Simulation summary

[r2SCAN meta-GGA] orthorhombic Cs4Ag2CuAuTe4 (Imm2): direction-averaged hole mass mh (harmonic mean) = 0.091 m0, VRH shear modulus G = 15.45 GPa, VRH-averaged elastic modulus E = 39.05 GPa, highest zone-center phonon frequency of the computed cell = 160.2 cm⁻¹, mixing energy relative to Cs2AgAuTe2 and Cs2AgCuTe2 in the P-6m2 structure = -1.709 meV/atom, Poisson's ratio from the Hill-averaged bulk and shear moduli = 0.264
[TPSS] monoclinic CuAl2Se3Cl (Cm) (remark: doubtful): direction-averaged hole mass mh (harmonic mean) = 0.949 m0
[DFT (PBEsol)] rhombohedral K3AuC4N4 (R3c) (remark: doubtful): direction-averaged hole mass mh (harmonic mean) = 8.500 m0
[r2SCAN meta-GGA] cubic potassium sodium antimonide (K2NaSb) (F-43m): direction-averaged hole mass mh (harmonic mean) = 0.441 m0
[rVV10] rhombohedral AsSb3STe5 (R3m) (remark: doubtful: the gap is so narrow that the bands may be inverted): direction-averaged hole mass mh (harmonic mean) = 0.119 m0
[HLE16] cubic strontium silver arsenide (Sr2AgAs) (Fm-3m): direction-averaged hole mass mh (harmonic mean) = 0.162 m0
[r2SCAN meta-GGA] trigonal scandium gallium aluminum phosphide (ScGa4AlP6) (P3m1): direction-averaged hole mass mh (harmonic mean) = 0.351 m0
[r2SCAN meta-GGA] triclinic RbScGeBr3Cl3 (P1) (remark: doubtful): direction-averaged hole mass mh (harmonic mean) = 4.315 m0
[rSCAN] orthorhombic ordered AlP0.25As0.75 (Pmm2) (remark: doubtful): direction-averaged hole mass mh (harmonic mean) = 0.320 m0
[MGGAC] trigonal LaIrPoO6 (P312) (remark: doubtful): direction-averaged hole mass mh (harmonic mean) = 1.931 m0
[WC] cubic intermetallic HfAuIn (F-43m): direction-averaged hole mass mh (harmonic mean) = 0.544 m0, VRH shear modulus G = 57.28 GPa, VRH-averaged elastic modulus E = 149.5 GPa, elastic stiffness constant C11 = 186.0 GPa, elastic stiffness constant C12 = 98.34 GPa
[r2SCAN+D3(BJ)] tetragonal sodium radium tin selenide (Na2RaSnSe4) (I-42m): direction-averaged hole mass mh (harmonic mean) = 1.090 m0, highest zone-center phonon frequency of the computed cell = 237.0 cm⁻¹
[GAM] tetragonal AgPN2 (I-42d): direction-averaged hole mass mh (harmonic mean) = 1.232 m0, VRH shear modulus G = 87.03 GPa, VRH-averaged elastic modulus E = 222.9 GPa, elastic stiffness constant C11 = 287.8 GPa, elastic stiffness constant C12 = 78.70 GPa
[DFT (PBEsol)] tetragonal GaVO4 (gallium vanadate) (I-4) (remark: doubtful: two programs disagree under PBEsol): direction-averaged hole mass mh (harmonic mean) = 4.448 m0
[AM05] rhombohedral Ga4BP5 (R3m): direction-averaged hole mass mh (harmonic mean) = 0.224 m0
[r2SCAN meta-GGA] BeZnSi2Sb2P2 (C2): direction-averaged hole mass mh (harmonic mean) = 0.206 m0, VRH shear modulus G = 49.66 GPa, VRH-averaged elastic modulus E = 121.8 GPa, highest zone-center phonon frequency of the computed cell = 502.1 cm⁻¹, mixing energy relative to BeZnSi2P4 and BeZnSi2Sb4 in the I-4 structure = 84.07 meV/atom, Poisson's ratio from the Hill-averaged bulk and shear moduli = 0.226
[vdW-DF] rhombohedral cesium rubidium indium fluoride (Cs2RbInF6) (R-3) (remark: doubtful): direction-averaged hole mass mh (harmonic mean) = 6.329 m0
[r2SCAN meta-GGA] LiAg3I4 (I-42m): direction-averaged hole mass mh (harmonic mean) = 0.615 m0
[DFT (PBEsol)] rhombohedral ordered In0.4Al0.6P (R3m): direction-averaged hole mass mh (harmonic mean) = 0.284 m0, VRH shear modulus G = 39.27 GPa, VRH-averaged elastic modulus E = 100.9 GPa, elastic stiffness constant C11 = 137.6 GPa, elastic stiffness constant C12 = 51.66 GPa
[rVV10] trigonal HfSn3S3Se5 (P3m1): direction-averaged hole mass mh (harmonic mean) = 0.679 m0, VRH shear modulus G = 19.02 GPa, VRH-averaged elastic modulus E = 48.37 GPa, elastic stiffness constant C11 = 105.6 GPa, elastic stiffness constant C12 = 28.59 GPa
[rMGGAC] orthorhombic Ga2AlN2P (Imm2): direction-averaged hole mass mh (harmonic mean) = 0.455 m0
[r2SCAN meta-GGA] monoclinic Na2CrOCl5 (Cm) (remark: doubtful): direction-averaged hole mass mh (harmonic mean) = 3.111 m0
[r2SCAN meta-GGA] trigonal Al6N5As (P31m) (remark: doubtful): direction-averaged hole mass mh (harmonic mean) = 1.724 m0
[WC] orthorhombic ordered Ba0.5Sr0.5MgSe0.5S1.5 (Pmm2): direction-averaged hole mass mh (harmonic mean) = 0.567 m0